DFT results

Q: What does DFT (r2SCAN) give for MnS (P63/mmc)?
A: The ρ is 4.24 g/cm3, the E_hull (compound itself excluded from the hull) is 30 meV/atom and the crystal binding energy relative to isolated atoms is 4.18 eV atom⁻¹.
Measurements on MnS (NaCl type, Fm-3m) find a cohesive energy of 182.6 kcal/mol. Measurements on MnS (cubic, Fm-3m) find a density of 3.99 g/cm³ (theoretical density).

Q: What does DFT (r2SCAN) give for Be₇Ni₂Ti₃ (No. 166)?
A: The ρ is 4.20 g/cm3, the crystal binding energy relative to isolated atoms is 4.45 eV atom⁻¹ and the total DOS at the Fermi energy is 0.55 per eV per atom.

Task: estimate the DFT (r2SCAN) result for AuPtPd₂ (No. 166).
Answer: ρ 16.06 g/cm3, crystal binding energy relative to isolated atoms 4.36 eV atom⁻¹ and total DOS at the Fermi energy 1.12 per eV per atom

Task: estimate the DFT (r2SCAN) result for LuOI (lutetium oxyiodide) (No. 129).
Answer: ρ 7.46 g/cm3, E_hull (compound itself excluded from the hull) 8 meV/atom and crystal binding energy relative to isolated atoms 5.72 eV atom⁻¹

Q: What does DFT (r2SCAN) give for BeCN₂ (No. 167)?
A: The ρ is 2.07 g/cm3, the E_hull (compound itself excluded from the hull) is 167 meV/atom and the crystal binding energy relative to isolated atoms is 5.68 eV atom⁻¹.

Task: estimate the DFT-PBE result for C15 Ni₂Y (NSP calculation).
Answer: ρ 7.38 g/cm3, crystal binding energy relative to isolated atoms 5.00 eV atom⁻¹ and total DOS at the Fermi energy 0.44 per eV per atom

Task: estimate the DFT (r2SCAN) result for aurivilliusite (Hg₂OI).
Answer: ρ 8.65 g/cm3, E_hull (compound itself excluded from the hull) -1 meV/atom and crystal binding energy relative to isolated atoms 1.62 eV atom⁻¹

Task: estimate the DFT-PBE result for Ru2VGa (Fm-3m).
Answer: ρ 9.84 g/cm3, crystal binding energy relative to isolated atoms 5.83 eV atom⁻¹ and total DOS at the Fermi energy 0.19 per eV per atom

Task: estimate the r2SCAN+U result for VNiNa₂Cl₆ (No. 146).
Answer: ρ 2.87 g/cm3 and E_hull (compound itself excluded from the hull) 59 meV/atom

Task: estimate the r2SCAN+rVV10 result for AlGaTe₃ (No. 12).
Answer: ρ 4.61 g/cm3 and crystal binding energy relative to isolated atoms 3.23 eV atom⁻¹

Task: estimate the r2SCAN+U result for MnZnF₄ (No. 109).
Answer: ρ 4.40 g/cm3 and E_hull (compound itself excluded from the hull) 6 meV/atom

Q: What does DFT (r2SCAN) give for NiAs-type cobalt(II) selenide (No. 194)?
A: The ρ is 7.31 g/cm3, the crystal binding energy relative to isolated atoms is 3.85 eV atom⁻¹ and the total DOS at the Fermi energy is 0.508 per eV per atom.
When it is measured, the density is 7.56 g/cm³ (freboldite, X-ray density) and the cohesive energy is 721 kJ/mol (heats of formation).